- baddeleyite (zirconium dioxide), O-site C (CO), O site surrounded by 4 Zr atoms averaging 2.21 Å away, m_tot(q = +1) = 1 μB, m_tot(q = 0) = 0 μB, q = +1 not in its ground-state configuration: HISS (remark: one charge is never the lowest (negative U); such barriers missed their lab check, and real ones can be far lower) classical capture barrier from the configuration-coordinate curves (electron capture at charge +1) 0.46 eV, Marcus capture barrier (electron capture at charge +1) 0.37 eV
- ordered Hf₀.₅Zr₀.₅O₂ in Pc, no. 7, O-site C (CO), O position, neighbour shell 2 Hf + 2 Zr averaging 2.19 Å, spin moment 0 μB at q = +2, 1 μB at q = +1, metastable at q = +2: r2SCAN (remark: one charge is never the lowest (negative U); the host also self-traps holes; such barriers missed their lab check, and real ones can be far lower) classical capture barrier from the configuration-coordinate curves (hole capture at charge +1) 0.14 eV, Marcus capture barrier (hole capture at charge +1) 0.09 eV
- beta-gallium(III) oxide in C2/m, no. 12, defect pair of a H interstitial and the O self-interstitial (Hᵢ–Oᵢ), total magnetic moment 1 μB for q = 0 and 0 μB for q = -1, metastable configuration at q = -1: HSE06 (remark: one charge is never the lowest (negative U); the host also self-traps holes; from an extrapolated curve; such barriers missed their lab check, and real ones can be far lower) classical capture barrier from the configuration-coordinate curves (hole capture at charge -1) 0.17 eV
- monoclinic hafnia in P2₁/c, no. 14, defect pair of Hf-site Ti and an O vacancy (TiHf–VO), O site with 4 Hf ligands, mean bond length 2.20 Å, net spin moment 1 μB when the charge is -1 and 2 μB when it is -2: DD-r²SCAN (remark: from an extrapolated curve; such barriers missed their lab check, and real ones can be far lower) classical capture barrier from the configuration-coordinate curves (electron capture at charge -1) 0.01 eV
- Si (silicon), defect pair of a substitutional C atom and a Cl interstitial (C_Si–Clᵢ), N↑ − N↓ equivalent to 0 μB at q = +1 and 1 μB at q = 0: HISS (remark: from an extrapolated curve; such barriers missed their lab check, and real ones can be far lower) classical capture barrier from the configuration-coordinate curves (electron capture at charge +1) 0.01 eV, Marcus capture barrier (electron capture at charge +1) 0.00 eV, Marcus capture barrier (hole capture at charge 0) 1.12 eV
- GaN (gallium nitride), defect pair of Ga-site Fe and a Ga vacancy (FeGa–VGa), N↑ − N↓ equivalent to 3 μB at q = +1 and 2 μB at q = 0: r2SCAN (remark: the spin is unsure; may be a broken-symmetry spin state; such barriers missed their lab check, and real ones can be far lower) classical capture barrier from the configuration-coordinate curves (hole capture at charge 0) 0.01 eV, Marcus capture barrier (hole capture at charge 0) 0.01 eV
- α-aluminum oxide, defect pair of O-site F and an O vacancy (FO–VO), total magnetic moment 0 μB for q = +1 and 1 μB for q = 0, metastable configuration at q = +1: HSE06 (remark: such barriers missed their lab check, and real ones can be far lower) classical capture barrier from the configuration-coordinate curves (electron capture at charge +1) 0.01 eV, Marcus capture barrier (electron capture at charge +1) 0.01 eV
- diamond (carbon), defect pair of a substitutional Ge atom and a H interstitial (Ge_C–Hᵢ), total magnetic moment 1 μB for q = 0 and 0 μB for q = -1, metastable configuration at q = 0: DD-r²SCAN (remark: the pair isn't bound at some charges; such barriers missed their lab check, and real ones can be far lower) classical capture barrier from the configuration-coordinate curves (electron capture at charge 0) 1.85 eV
- alpha-quartz silica, defect pair of O-site F and Si-site Sn (FO–SnSi), total magnetic moment 1 μB for q = 0 and 0 μB for q = -1, metastable configuration at q = 0: HISS (remark: it has rearranged away from the named sites; one vibration describes it poorly; such barriers missed their lab check, and real ones can be far lower) classical capture barrier from the configuration-coordinate curves (electron capture at charge 0) 1.26 eV, Marcus capture barrier (electron capture at charge 0) 0.91 eV, Marcus capture barrier (hole capture at charge -1) 1.87 eV
- 4H-silicon carbide in P6₃mc, no. 186, defect pair of antisite C on the Si sublattice and a Si vacancy (CSi–VSi), first defect on the hexagonal (h) and second on the cubic (k) Si site, net magnetic moment 2 μB when the charge is -2 and 1 μB when it is -3: DD-r²SCAN (remark: the spin is unsure; from an extrapolated curve; such barriers missed their lab check, and real ones can be far lower) classical capture barrier from the configuration-coordinate curves (electron capture at charge -2) 0.02 eV
- InGaZnO4 in P2/m, interstitial O next to interstitial O, with its cations ordered, net spin 0 μB at charge +2 and 1 μB at charge +1, in a metastable form at charge +2: r2SCAN (remark: a lower electronic state was found; one charge is never the lowest (negative U); the pair isn't bound at some charges; one charge would lose its carrier to a band; such barriers missed their lab check, and real ones can be far lower) classical capture barrier from the configuration-coordinate curves (hole capture at charge +1) 0.57 eV, Marcus capture barrier (hole capture at charge +1) 0.58 eV
- bixbyite indium(III) oxide in Ia-3, no. 206, defect pair of In-site Hf and an O vacancy (HfIn–VO), In site with 6 O ligands, mean bond length 2.19 Å, net spin moment 1 μB when the charge is +2 and 0 μB when it is +1: HISS (remark: the pair isn't bound at some charges; from an extrapolated curve; such barriers missed their lab check, and real ones can be far lower) classical capture barrier from the configuration-coordinate curves (electron capture at charge +2) 0.01 eV, Marcus capture barrier (electron capture at charge +2) 0.02 eV